Simulation summary

WTaGeSi₃ in P4mm, tetragonal, (100) biaxial strain, ε∥ = +1.6%, ε⊥ = 0 by rev-vdW-DF2 -> density of states within about 0.2 eV of the Fermi energy 0.240 states/eV per atom
HfGe₂ in Fddd, orthorhombic, at the lattice parameters of TiGe₂ by rev-vdW-DF2 -> density of states within about 0.2 eV of the Fermi energy 0.311 states/eV per atom
HfSc₂Te₄ in Cmmm, orthorhombic by LDA+SOC -> density of states within about 0.2 eV of the Fermi energy 0.631 states/eV per atom
AgBaBr₆ in R3̄m, rhombohedral by SOGGA -> density of states within about 0.2 eV of the Fermi energy 0.341 states/eV per atom